Calculated properties

Formula & Symmetry & Case & expt. & Method & Result \\
\hline
Ga$_2$In$_5$N$_7$ & I-4m2, no. 119 & - & - & r2SCAN & density 6.734 g/cm^3; mean nearest-neighbour distance 2.081 Å; a-axis length 3.420 Å; c 34.22 Å; ⟨d⟩ from the N site to its 4 NNs 2.105 Å \\
CsCaLaCl6 & P312 & - & - & r2SCAN & density 2.518 g/cm^3; mean nearest-neighbour distance 2.836 Å; a-axis length 7.318 Å; c 7.461 Å; ⟨d⟩ from the Cl site to its 2 NNs 2.772 Å \\
YNiSb & P63/mmc & - & - & r2SCAN & density 7.075 g/cm^3; mean nearest-neighbour distance 2.709 Å; a-axis length 4.290 Å; c 7.931 Å; ⟨d⟩ from the Sb site to its 3 NNs 2.477 Å \\
ZrSnNa$_2$S$_4$ & P2/m, no. 10 & - & - & r2SCAN & density 3.627 g/cm^3; mean nearest-neighbour distance 2.693 Å; a-axis length 6.869 Å; unit-cell edge length b 3.868 Å; c 6.979 Å; β (conventional cell) 108.5 degrees \\
CuScLaSi$_2$ & I-4m2, no. 119 & - & - & r2SCAN & density 5.058 g/cm^3; mean nearest-neighbour distance 2.674 Å; a-axis length 4.261 Å; c 10.98 Å; ⟨d⟩ from the Cu site to its 4 NNs 2.620 Å \\
PdRb$_2$F$_2$IBr & Pm, no. 6 & - & - & r2SCAN & density 4.308 g/cm^3; mean nearest-neighbour distance 2.411 Å; a-axis length 7.017 Å; unit-cell edge length b 4.110 Å; c 7.073 Å; β (conventional cell) 99.39 degrees \\
Ag3BiTe4 & I-42m & - & - & r2SCAN & density 6.374 g/cm^3; mean nearest-neighbour distance 2.782 Å; a-axis length 6.495 Å; c 12.88 Å; ⟨d⟩ from the Te site to its 4 NNs 2.807 Å \\
Cu$_4$Pd$_3$Zn & Im-3m, no. 229 & - & - & r2SCAN & density 10.16 g/cm^3; mean nearest-neighbour distance 2.569 Å; a-axis length 5.932 Å; mean nearest-neighbour (NN) distance of palladium for a coordination number of 8 2.569 Å; mean nearest-neighbour (NN) distance of zinc for a coordination number of 8 2.569 Å \\
AlZn$_3$Rh$_4$ & I4/mmm, no. 139 & - & - & r2SCAN & density 9.944 g/cm^3; mean nearest-neighbour distance 2.575 Å; a-axis length 4.215 Å; c 11.93 Å; ⟨d⟩ from the Rh site to its 12 NNs 2.712 Å \\
SnZr$_3$O$_8$ & Cm, no. 8 & - & - & HSE06 & density 4.950 g/cm^3; mean nearest-neighbour distance 1.995 Å; a-axis length 13.16 Å; unit-cell edge length b 3.967 Å; c 7.000 Å; β (conventional cell) 107.2 degrees \\
Bi$_2$Be$_2$LiNa & P-3m1, no. 164 & - & - & PBEsol & density 6.207 g/cm^3; mean nearest-neighbour distance 2.714 Å; a-axis length 4.241 Å; c 8.002 Å; ⟨d⟩ from the Bi site to its 3 NNs 2.592 Å \\
face-centered cubic Ag & - & biaxially strained by +1.5% in the (110) plane & unstrained Ag (Fm-3m): density = 10.5 g/cm³ (bulk) & r2SCAN & density 10.20 g/cm^3; mean nearest-neighbour distance 2.863 Å; minimum first-shell coordination distance d$_{min}$ of Ag 2.863 Å; distance from Ag to its farthest first-shell neighbor 2.946 Å; relative change in the (110) interplanar spacing -1.371 % \\
SrCaSi & F-43m, no. 216 & - & - & r2SCAN & density 2.546 g/cm^3; mean nearest-neighbour distance 3.207 Å; a-axis length 7.407 Å; ⟨d⟩ from the Sr site to its 4 NNs 3.207 Å \\
Al$_2$AgTe$_3$I & Cm, no. 8 & - & - & r2SCAN & density 4.719 g/cm^3; mean nearest-neighbour distance 2.625 Å; a-axis length 14.27 Å; unit-cell edge length b 4.237 Å; c 7.909 Å; β (conventional cell) 98.80 degrees \\
Zn$_5$Be$_2$S$_5$Te$_2$ & R3m, no. 160 & - & - & r2SCAN & density 4.383 g/cm^3; mean nearest-neighbour distance 2.301 Å; a-axis length 3.865 Å; c 66.82 Å; ⟨d⟩ from the Be site to its 4 NNs 2.260 Å \\
MgCuAgSc & F-43m, no. 216 & - & - & r2SCAN & density 5.708 g/cm^3; mean nearest-neighbour distance 2.833 Å; a-axis length 6.543 Å; ⟨d⟩ from the Mg site to its 8 NNs 2.833 Å \\
Mo$_2$W$_2$Si$_7$Ge & I4mm, no. 107 & - & - & r2SCAN & density 8.438 g/cm^3; mean nearest-neighbour distance 2.590 Å; a-axis length 4.556 Å; c 15.71 Å; mean nearest-neighbour (NN) distance of germanium for a coordination number of 10 2.642 Å; mean nearest-neighbour (NN) distance of silicon for a coordination number of 10 2.626 Å \\
GaAg$_3$ & Pm-3m, no. 221 & - & - & r2SCAN & density 9.634 g/cm^3; mean nearest-neighbour distance 2.883 Å; a-axis length 4.077 Å; ⟨d⟩ from the Ag site to its 12 NNs 2.883 Å \\
HgCd$_4$S$_3$Se$_2$ & Imm2, no. 44 & - & - & r2SCAN & density 5.594 g/cm^3; mean nearest-neighbour distance 2.568 Å; a-axis length 4.239 Å; unit-cell edge length b 21.19 Å; c 5.978 Å; ⟨d⟩ from the Hg site to its 4 NNs 2.579 Å \\
HfNb2Si2C5 & P3m1 & - & - & r2SCAN & density 6.156 g/cm^3; mean nearest-neighbour distance 1.995 Å; a-axis length 3.285 Å; c 13.87 Å; ⟨d⟩ from the Hf site to its 4 NNs 2.121 Å \\
SrTe$_2$ & C2/c, no. 15 & - & - & HSE06 & density 5.158 g/cm^3; mean nearest-neighbour distance 3.020 Å; a-axis length 10.64 Å; unit-cell edge length b 5.084 Å; c 9.445 Å; β (conventional cell) 120.2 degrees \\
Hg3ZnSe2STe & Cm & - & - & r2SCAN & density 7.249 g/cm^3; mean nearest-neighbour distance 2.516 Å; a-axis length 8.633 Å; unit-cell edge length b 8.567 Å; c 6.101 Å; β (conventional cell) 90.83 degrees \\
Zr6Ti4MgAg & I4/mmm & - & - & r2SCAN & density 5.862 g/cm^3; mean nearest-neighbour distance 3.009 Å; a-axis length 4.311 Å; c 26.55 Å; ⟨d⟩ from the Mg site to its 12 NNs 3.147 Å \\
CuPdYLa & Amm2, no. 38 & - & - & r2SCAN & density 6.961 g/cm^3; mean nearest-neighbour distance 2.894 Å; a-axis length 4.620 Å; unit-cell edge length b 3.862 Å; c 10.64 Å; ⟨d⟩ from the Cu site to its 9 NNs 2.999 Å \\